DFT results

When GaMoVC (P6̄m2) is calculated with r2SCAN, the R at λ = 450 nm is 52 %, the R at λ = 550 nm is 47 %, the R at λ = 633 nm is 43 % and the R at λ = 650 nm is 42 %. When AuCs₄I₇ (C2/m) is calculated with r²SCAN+rVV10, the Bader volume averaged over Cs sites is 41.0 Å³, the Bader volume averaged over Au sites is 31.2 Å³ and the Bader volume averaged over I sites is 54.0 Å³. We ran r2SCAN on Rh₃Ni₄ (I4/mmm) and found that its Ni 3d projected DOS at the Fermi level (states/eV per Ni atom) is 0.94 and its Rh 4d projected DOS at the Fermi level (states/eV per Rh atom) is 0.90. We ran r2SCAN on ZnIrTi (Cmcm) and found that its D(EF) is 0.38 per eV per atom. We ran r2SCAN on PtEr₂ (Pnma) (remark: 4f levels left out) and found that its calculated E_gap is 0.00 eV. When Ga₄Y₃La₂ (P2₁/c) is calculated with r2SCAN, the rigidity modulus is 34.5 GPa, the Young's modulus E is 86.8 GPa, the Poisson's ratio is 0.26, the density is 5.67 g/cm³, the bulk modulus under hydrostatic loading is 59.6 GPa and the universal anisotropic index is 0.36. We ran r2SCAN on Zr₃GeC₂ (P6₃/mmc) and found that its Zr 4d projected DOS at the Fermi level (states/eV per Zr atom) is 0.39, its Ge 4s projected DOS at the Fermi level (states/eV per Ge atom) is 0.014, its Ge 4p projected DOS at the Fermi level (states/eV per Ge atom) is 0.22 and its C 2p projected DOS at the Fermi level (states/eV per C atom) is 0.064. We ran r²SCAN+U on ZnCoF6 (R-3) and found that its electron effective mass in the ab plane is 22 m_0. We ran r2SCAN on Li2Cu2US4 (C2/m) and found that its magnitude of the U spin magnetic moment with spin-orbit coupling is 1.78 μ_B. We ran HSE06 on RbHP₂O₆ (C2/c) and found that its calculated E_gap is 7.24 eV. We ran r²SCAN shifted to the HSE06 gap on AgLaCaF₆ (P3) and found that its ordinary refractive index at 589 nm is 1.62 and its refractive index along the c axis at 589 nm is 1.63. When HfMg₂Sc₃ (P4/mmm) is calculated with r2SCAN, the first-neighbor distance r(Sc–Hf) is 3.15 Å and the first-neighbor distance r(Sc–Mg) is 3.18 Å. When Al₂PdBa (Cmcm) is calculated with r2SCAN, the wavelength of the dip in reflectivity is 410 nm and the reflectivity at the bottom of the spectral dip is 34 %. We ran r²SCAN+rVV10 on CeNaTeSe (R3m) and found that its CBM effective mass is 18.00 m_0. We ran r2SCAN on ZnCu₂Fe (P4mm) and found that its ΔEf is 0.01 eV atom⁻¹. We ran r²SCAN+rVV10 on FrHCl₆ (C2/m) and found that its ΔEf is -0.84 eV atom⁻¹. We ran r2SCAN on Pt₂Pd₂Ni₅ (C2/m) and found that its ⟨q_Bader⟩(Ni) is 0.27 e, its ⟨q_Bader⟩(Pd) is -0.17 e and its ⟨q_Bader⟩(Pt) is -0.51 e. When Cr₃TiP₆O₂₄ (P1) is calculated with r²SCAN+U, the Cr 3d orbital occupancy per atom is 3.9, the mean energy of the filled chromium 3d states measured from the valence band edge is -3.71 eV, the Ti 3d orbital occupancy per atom is 1.9, the mean energy of the filled titanium 3d states measured from the valence band edge is -4.13 eV, the P 3p orbital occupancy per atom is 1.0 and the mean energy of the filled phosphorus 3p states measured from the valence band edge is -5.39 eV. When La3MgTi4O12 (P1) is calculated with HSE06, the calculated E_gap is 1.52 eV. We ran r2SCAN on Al₂IrRh (Fm3̄m) and found that its elastic constant C11 is 354 GPa, its elastic constant C12 is 173 GPa and its elastic constant C44 is 132 GPa. When LaPd2Al (Pnma) is calculated with r2SCAN, the ⟨q_Bader⟩(La) is 1.50 e, the ⟨q_Bader⟩(Pd) is -1.42 e and the ⟨q_Bader⟩(Al) is 1.35 e. When Np₂YTl₃Se₆ (C2/m) is calculated with HSE06, the calculated smallest direct band-gap energy Eg,dir is 2.25 eV. When C16H12CdN10O6 (P-1) is calculated with r²SCAN+rVV10, the Bader volume averaged over Cd sites is 14.5 Å³, the Bader volume averaged over C sites is 9.1 Å³, the Bader volume averaged over O sites is 15.5 Å³, the Bader volume averaged over N sites is 14.7 Å³ and the Bader volume averaged over H sites is 5.9 Å³. When RhLaSi₂ (P2₁/m) is calculated with r2SCAN, the ΔEf is -0.98 eV atom⁻¹.